r²SCAN gives the (110) surface plane of Li2CdPb (F-43m, No. 216) a WF of 3.61 eV.

r²SCAN predicts that the (100) surface of AcPt2Si2 (I4/mmm) has a WF of 4.03 eV.

r²SCAN+rVV10 gives the (110) surface plane of Yb4Sb2O (I4/mmm, No. 139) a WF of 2.36 eV.

r²SCAN+rVV10 gives the (001) surface plane of RbCu2Si (Cmmm, No. 65) a WF of 1.79 eV.

r²SCAN+rVV10 gives the (001) surface of Ti2IrAu2 (I4/mmm) a WF of 4.26 eV.

r²SCAN+rVV10 gives the (041) surface of Ac2Ni2Hg (Cmmm) (no spin) a WF of 2.90 eV.

r²SCAN+rVV10 predicts that the (0001) surface plane of CsPd3Pb2 (P-3m1, No. 164) has a WF of 1.53 eV.

r²SCAN predicts that the (100) surface plane of LiBaSrPt (F-43m, No. 216) has a WF of 2.62 eV.

r²SCAN+rVV10 gives the (211) surface plane of YPd3Se4 (Pm-3n, No. 223) a WF of 4.99 eV.

r²SCAN+rVV10 predicts that the (110) surface of LaPt (Pm-3m) has a WF of 2.70 eV.

GGA-PBE gives the (211) surface plane of BaAl2 (Fd-3m, No. 227) a WF of 3.00 eV.

r²SCAN predicts that the (103) surface plane of Ag3Te2 (P4/nmm, No. 129) has a WF of 5.23 eV.

r²SCAN+rVV10 gives the (101) surface plane of CaPd2Ge2 (I4/mmm, No. 139) a WF of 3.42 eV.

r²SCAN gives the (310) surface plane of Mg2In (Cmcm, No. 63) a WF of 3.88 eV.

GGA-PBE gives the (0001) surface plane of LiIr (P-6m2, No. 187) a WF of 2.08 eV.

r²SCAN+rVV10 predicts that the (110) surface of LiRuGa2 (Fm-3m) has a WF of 4.36 eV.

r²SCAN+rVV10 gives the (001) surface plane of CoSbTe (P21/c, No. 14) (non-spin-polarized) a WF of 4.69 eV.

r²SCAN+rVV10 gives the (010) surface of GeIrS (Pca21) a WF of 5.34 eV.

GGA-PBE predicts that the (111) surface plane of BaAu (Cmcm, No. 63) has a WF of 2.48 eV.

r²SCAN predicts that the (102) surface plane of LaMgSn (Pnma, No. 62) has a WF of 3.01 eV.

r²SCAN predicts that the (112) surface plane of La2ON (I41/amd, No. 141) has a WF of 2.95 eV.

r²SCAN predicts that the (101) surface plane of La3Mg3Ni2Au (Pnma, No. 62) (non-spin-polarized) has a WF of 2.73 eV.

r²SCAN gives the (01-12) surface plane of Au3P2 (R-3m, No. 166) a WF of 5.09 eV.

r²SCAN+rVV10 gives the (001) surface of SrTh4N5 (P4/nmm) a WF of 1.92 eV.